Formula & Symmetry & Case & Theory & Remark & Specific surface energy [J m⁻²] \\
\hline
φ-AgIn$_{2}$(101) slab & #140 & 8.9 Å slab & DFT-r2SCAN & - & 0.51 \\
half-Heusler LiZnN(110) slab & - & 5.2 Å slab & PET-MAD-S 1.6 (machine-learned potential) & - & 1.20 \\
Al2AsSb & P3m1 & (11-20) surface, 10.4 Å film & DFT-r2SCAN & - & 0.59 \\
ZrMn$_{2}$ Laves phase(10-10) slab & - & 8.4 Å slab & PET-OMat-S (machine-learned potential) & - & 2.11 \\
Hf$_{2}$TaC$_{3}$(001) slab & #139 & 20.4 Å slab & DFT-PBEsol & - & 1.90 \\
ilmenite CdTiO$_{3}$(10-11) slab & - & 8.7 Å slab & DFT-PBEsol & - & 1.09 \\
Hf4PtCd & C2/m & (100) surface, 16.9 Å film & DFT-PBEsol & - & 2.72 \\
Ti2ZnSn & Pmmm & (110) surface, 4.7 Å film & DFT-r2SCAN & - & 1.31 \\
Ni$_{2}$Cu$_{3}$(001) slab & #71 & 6.3 Å slab & DFT-PBE & - & 2.27 \\
GeSi2N4 & P21/m & (100) surface, 13.5 Å film & PBEsol+D3 & doubtful: it includes the strain energy of another functional's geometry & 2.36 \\
W2Ag & Fmmm & (001) surface, 20.8 Å film & r2SCAN+rVV10 & - & 4.42 \\
ordered Sn$_{0.5}$Ge$_{0.5}$O$_{2}$(100) slab & #65 & 12.9 Å slab & PBE+D3 & doubtful: it includes the strain energy of another functional's geometry & 1.23 \\